DFT results

## bare (110) surface of NiAl, ordered monolayer of the phosphonic acid C6H2F5O3P (R-PO(OH)2 → RPO3H* + ½ H2, R = pentafluorophenyl), 3.46 molecules per nm², 2 per cell
rev-vdW-DF2 results
remark: this kind of calculation missed its lab check
z_max(molecules) − z_max(uncoated surface), excluding H atoms: 8.2 Å

## bare (10-10) surface of AlN, ordered monolayer of the sulfonic acid C12H26O3S (R-SO3H → RSO3* + H*, R = dodecyl, H* on a surface anion), 4.32 molecules per nm², 2 per cell
rev-vdW-DF2 results
remark: this kind of calculation missed its lab check
z_max(molecules) − z_max(uncoated surface), excluding H atoms: 14.8 Å

## adsorbate-free Ag(111) surface, ordered monolayer of the thiol C11H22S (R-SH → RS* + ½ H2, R = undec-10-enyl), 3.97 molecules per nm², 2 per cell
rev-vdW-DF2 results
remark: this kind of calculation missed its lab check; without the metal adatoms that real thiolates bind
z_max(molecules) − z_max(uncoated surface), excluding H atoms: 12.0 Å

## adsorbate-free Ru(0001) surface, ordered monolayer of the amine C18H39N (R-NH2 → RNH2*, R = octadecyl), 4.54 molecules per nm², 2 per cell
rev-vdW-DF2 results
remark: this kind of calculation missed its lab check
z_max(molecules) − z_max(uncoated surface), excluding H atoms: 20.2 Å

## bare tetragonal SrTiO3(001), TiO2-ended, ordered monolayer of the amine C12H27N (R-NH2 → RNH2*, R = dodecyl), 3.3 molecules per nm², 1 per cell
rev-vdW-DF2 results
remark: this kind of calculation missed its lab check
z_max(molecules) − z_max(uncoated surface), excluding H atoms: 10.8 Å

## adsorbate-free Re(0001) surface, ordered monolayer of the carboxylic acid C11H5F17O2 (R-COOH → RCOO* + ½ H2, R = 1H,1H,2H,2H-perfluorodecyl), 3.05 molecules per nm², 1 per cell
rev-vdW-DF2 results
remark: this kind of calculation missed its lab check
z_max(molecules) − z_max(uncoated surface), excluding H atoms: 13.1 Å

## adsorbate-free Al(111) surface, ordered monolayer of the phosphonic acid C2H7O3P (R-PO(OH)2 → RPO3H* + ½ H2, R = ethyl), 4.15 molecules per nm², 2 per cell
rev-vdW-DF2 results
remark: this kind of calculation missed its lab check
z_max(molecules) − z_max(uncoated surface), excluding H atoms: 4.9 Å

## bare GaN(10-10), ordered monolayer of the carboxylic acid C12H24O3 (R-COOH → RCOO* + H*, R = 11-hydroxyundecyl, H* on a surface anion), 4.06 molecules per nm², 2 per cell
rev-vdW-DF2 results
remark: this kind of calculation missed its lab check
z_max(molecules) − z_max(uncoated surface), excluding H atoms: 13.4 Å

## adsorbate-free Ir(111) surface, ordered monolayer of the phosphonic acid C8H19O3P (R-PO(OH)2 → RPO3* + H2, R = octyl), 5.24 molecules per nm², 1 per cell
rev-vdW-DF2 results
remark: this kind of calculation missed its lab check
z_max(molecules) − z_max(uncoated surface), excluding H atoms: 12.2 Å

## bare monoclinic ZrO2(001), ordered monolayer of the phosphonic acid C4H11O3P (R-PO(OH)2 → RPO3H* + H*, R = butyl, H* on a surface anion), 3.73 molecules per nm², 1 per cell
rev-vdW-DF2 results
remark: this kind of calculation missed its lab check
z_max(molecules) − z_max(uncoated surface), excluding H atoms: 5.7 Å

## adsorbate-free Cu(110) surface, ordered monolayer of the thiol C4H10S (R-SH → RS* + ½ H2, R = butyl), 3.72 molecules per nm², 1 per cell
rev-vdW-DF2 results
remark: this kind of calculation missed its lab check; without the metal adatoms that real thiolates bind
z_max(molecules) − z_max(uncoated surface), excluding H atoms: 4.8 Å

## bare TiN(100), ordered monolayer of the phosphonic acid C7H9O3P (R-PO(OH)2 → RPO3H* + ½ H2, R = benzyl), 3.74 molecules per nm², 1 per cell
rev-vdW-DF2 results
remark: this kind of calculation missed its lab check
z_max(molecules) − z_max(uncoated surface), excluding H atoms: 7.3 Å

## bare Au(111), ordered monolayer of the phosphonic acid C18H39O3P (R-PO(OH)2 → RPO3* + H2, R = octadecyl), 3.43 molecules per nm², 1 per cell
rev-vdW-DF2 results
remark: this kind of calculation missed its lab check; without the herringbone reconstruction
z_max(molecules) − z_max(uncoated surface), excluding H atoms: 18.0 Å

## bare (100) surface of TiC, ordered monolayer of the amine C12H27N (R-NH2 → RNH2*, R = dodecyl), 5.36 molecules per nm², 1 per cell
rev-vdW-DF2 results
remark: this kind of calculation missed its lab check
z_max(molecules) − z_max(uncoated surface), excluding H atoms: 16.3 Å

## alpha-phase Al2O3 with a clean exposed (1-102) plane, ordered monolayer of the phosphonic acid C18H39O3P (R-PO(OH)2 → RPO3H* + H*, R = octadecyl, H* on a surface anion), 2.74 molecules per nm², 2 per cell
rev-vdW-DF2 results
remark: this kind of calculation missed its lab check; protons moved, so the layer isn't quite the equation's product
z_max(molecules) − z_max(uncoated surface), excluding H atoms: 14.2 Å